DFT results

| crystal | case | theory | remark | mean d(O-Ti) of the bonds to the surface [Å] | mean Bader charge of the largest adsorbed fragment of a molecule [e] | change in the surface-normal dipole moment per cell compared with the uninhibited surface, positive if its positive end is on the vacuum side [e Å] |
|---|---|---|---|---|---|---|
| bare TiN(100) slab | inhibitor layer of phenol (bound by phenol → C6H5O* + ½ H2), 1.78 nm² supercell, coverage of 0.6 molecules/nm² | r2SCAN+rVV10 | its electronic state is in doubt | 2.00 | -0.73 | -0.28 |